1. hexagonal La2O3, oxygen vacancy neighboring aluminum on the lanthanum site, charge +1, spin 1/2, on the O site with 6 La at a mean 2.73 Å, about Cs symmetry, nucleus: La with 7 O at 2.32 to 2.73 Å, 7.43 Å from the atom with the most spin, mean of 2 alike: PBEsol on HSE06 geometries (remark: the isotropic part lacks core polarization) isotropic ¹³⁹La hyperfine coupling a 16.1 MHz, axial ¹³⁹La hyperfine coupling b (A∥ = a + 2b) 0.17 MHz